First-principles data

amorphous InGaZnO4 (cooled at 270 K/ps), Ga atom (neighbours O at 1.78, 1.80 and 1.80 Å; nearest metal Ga at 3.17 Å; 2.43 Å from the defect) at an O vacancy (charge +2; the missing O was bonded to 1 In, 1 Ga and 2 Zn; nearest metals In at 2.2 Å, Ga at 2.4 Å, Zn at 2.4 Å, Zn at 2.5 Å and In at 3.6 Å) by LAK ΔSCF on r²SCAN geometries (remark: not checked against measurements; a learned potential made the glass; without the cell's charged background, about 0.2 eV higher per unit of positive charge) → core-level Ga 2p binding-energy shift (relative to its element's mean in the defect-free film) 1.36 eV